Calculated properties

| Formula | Space group | System | Method | Remark | Result |
|---|---|---|---|---|---|
| Si2 V1 W1 | Pmm2 | (010)-plane biaxial strain: +3.6%, cell clamped out of plane | PBEsol+SOC | - | density of states N(E) averaged over approximately E<sub>F</sub> ± 0.2 eV 0.654 states/eV per atom; average Fermi velocity 3.127 10⁵ m/s |
| S2 Sc1 Ta1 | P-6m2 | - | PET-OMAD-S (machine-learned potential) | - | cell volume per atom 19.3 Å^3/atom |
| β-NaS | P63/mmc | +3% biaxial strain in the (11-20) plane, other dimensions held | SCAN | - | effective mass of electrons 0.52 m0 |
| Al1 La1 O4 Pb1 | I4mm | - | PBEsol | - | compression modulus 157 GPa |
| Ge4S2TeSe | Pm | - | optB88-vdW | doubtful: it includes the strain energy of another functional's geometry | heat of formation -0.31 eV atom⁻¹ |
| Mg3Al2O6 | R3m | -1.6% biaxial strain in the (0001) plane | PBE+D3 | doubtful | m<sub>h</sub>* (harmonic average over directions) 4.393 m0 |
| C1 N2 Ta2 W1 | Pm | - | r2SCAN | - | heat of formation -0.77 eV atom⁻¹ |
| ordered Sn<sub>0.25</sub>Ge<sub>0.25</sub>Si<sub>0.5</sub>Te<sub>2</sub> | P3 | - | PBE | - | cell volume per atom 51.1 Å^3/atom |
| CsGaRe2O6 | P4/mmm | +2.25% shear strain between [100] and [001] | PBEsol | doubtful: the run may have ended in a false, metastable or unconverged electronic or spin state | net magnetization 0.01 μB per atom |
| Rb2AgYCl6 | Fm-3m | - | PBEsol | - | effective mass of electrons 0.37 m0 |
| Ge1 Mg1 N2 | R-3m | - | PBE+D3+SOC | - | m<sub>h</sub>* (harmonic average over directions) 0.669 m0 |
| Ba1 O9 Sn3 Sr2 | P4/mmm | (001) biaxial strain, ε = +3% | HSE06@PBE | - | theoretical direct gap E<sub>g</sub>,dir 3.035 eV |
| Bi1 Na1 O6 Ru2 | P4/mmm | - | MACE-MPA-0 (machine-learned potential) | - | heat of formation -1.16 eV atom⁻¹ |
| Hf1 N4 V1 Zr2 | P4mm | - | LDA | - | net magnetization 0.17 μB per atom |
| Hf1 Li1 Mo1 Na1 O6 | R3 | - | PET-MAD-S 1.6+D3(BJ) (machine-learned potential) | - | compression modulus 99 GPa |
| Bi3 Sb1 Se6 | - | sheet | PBE | doubtful | E<sub>vac</sub> − E<sub>CBM</sub> 5.12 eV |
| ZrTiFe2H2 | Amm2 | - | PBEsol | doubtful: it includes the strain energy of another functional's geometry | heat of formation -0.23 eV atom⁻¹ |
| Al1 Ga1 O4 Zn1 | Imma | (001) biaxial strain, ε = +0.5% | PBEsol | - | strain-induced change in total energy 0.327 meV/atom; mean in-plane stress σ<sub>∥</sub> (positive = tensile) 1.247 GPa |
| Pb3 S1 Sn3 Te5 | Pmmm | - | SCAN | doubtful: it includes the strain energy of another functional's geometry | heat of formation -0.31 eV atom⁻¹ |
| Hg1 Te1 Tl1 | Pnma | - | PBEsol | - | mass density 10.19 g/cm³; mean distance to the closest neighbouring atom 3.121 Å; unit cell dimension a 7.445 Å; unit-cell parameter b 4.800 Å; unit-cell edge length c 9.713 Å; average distance from the Hg site to its 4 nearest neighbors 3.100 Å |
| B1 N2 Sc1 | Pna2<sub>1</sub> | - | PBEsol | - | cell volume per atom 9.0 Å^3/atom |
| Al1 As3 In6 P4 | R3m | - | MACE-MPA-0 (machine-learned potential) | - | cell volume per atom 26.9 Å^3/atom |
| Ga3TeSeS | - | sheet | PBEsol | - | E<sub>vac</sub> − E<sub>CBM</sub> 3.77 eV |
| O2 Sn1 | P3<sub>1</sub>21 | (10-10)-plane biaxial strain: +1%, cell clamped out of plane | PBEsol | - | strain-induced change in total energy 0.559 meV/atom; mean in-plane stress σ<sub>∥</sub> (positive = tensile) 0.397 GPa |